Simulation summary

We ran mBEEF on BaMn2NP [Cmcm] (P = 10 GPa) (remark: not the ground state) and found that its density of states within about 0.2 eV of the Fermi level is 0.551 states/eV per atom and its spin polarisation near the Fermi level is 8.88 %.

We ran LDA on Zr2TiWN4 [C2/m] and found that its density of states within about 0.2 eV of the Fermi level is 0.311 states/eV per atom.

We ran MS0 on Sc5P4Se [Immm] (cell parameters taken from Sc5As4Se) and found that its density of states within about 0.2 eV of the Fermi level is 0.198 states/eV per atom.

When Mg3Cu2O5 [Immm] is calculated with r²SCAN, the density of states within about 0.2 eV of the Fermi level is 0.209 states/eV per atom.

We ran r2SCAN+D3(BJ) on SnPt2S2Se4 [P3m1] ([0001] axis strained uniaxially by -0.75%) and found that its density of states within about 0.2 eV of the Fermi level is 0.087 states/eV per atom, its energy relative to the unstrained cell is 0.149 meV/atom and its uniaxial stress, positive in tension is -0.162 GPa.

We ran GGA-PBEsol on Ti2V2Si2C [Cm] (P = 3 GPa) and found that its density of states within about 0.2 eV of the Fermi level is 0.656 states/eV per atom.

When InCu5 [P-3m1] (cell parameters taken from AgCu5) is calculated with r²SCAN, the density of states within about 0.2 eV of the Fermi level is 0.259 states/eV per atom.

We ran GGA-PBEsol on Fe2CoNi3 [P2/m] and found that its density of states within about 0.2 eV of the Fermi level is 0.770 states/eV per atom, its spin polarisation near the Fermi level is -55.93 % and its largest spin moment on one atom is 2.594 μB.

We ran WC on CaMgSb [I4/mmm] and found that its density of states within about 0.2 eV of the Fermi level is 0.251 states/eV per atom.

When Y2Mn3RuSi4 [P-4m2] is calculated with GGA-PBEsol, the density of states within about 0.2 eV of the Fermi level is 0.400 states/eV per atom, the spin polarisation near the Fermi level is -0.32 %, the shear modulus (Hill average) is 81.19 GPa, the Young's modulus (Hill average) is 206.3 GPa, the elastic constant C11 is 222.9 GPa and the elastic constant C12 is 126.5 GPa.

We ran HSE on CaAuBi [P63mc] (+1.5% (0001) biaxial strain) and found that its density of states within about 0.2 eV of the Fermi level is 0.042 states/eV per atom.

When Lu4AuCu2Ga [R-3m] (cell parameters taken from Sc4AuCu2Ga) is calculated with SOGGA, the density of states within about 0.2 eV of the Fermi level is 0.598 states/eV per atom.

When Zr3Ga3Al2 [Pmmm] (-0.75% (100) biaxial strain) is calculated with optB86b-vdW, the density of states within about 0.2 eV of the Fermi level is 0.506 states/eV per atom.

We ran r²SCAN on PtNi3Ge4 [Pm] ([010] axis strained uniaxially by +4.5%) and found that its density of states within about 0.2 eV of the Fermi level is 0.332 states/eV per atom, its energy relative to the unstrained cell is 10.34 meV/atom and its uniaxial stress, positive in tension is 5.076 GPa.

We ran HSE03+SOC on Au3Ni4In2 [C2/m] (+1% (001) biaxial strain) and found that its density of states within about 0.2 eV of the Fermi level is 0.372 states/eV per atom.

When CeNiHg [P-62m] is calculated with r2SCAN+rVV10, the density of states within about 0.2 eV of the Fermi level is 1.322 states/eV per atom.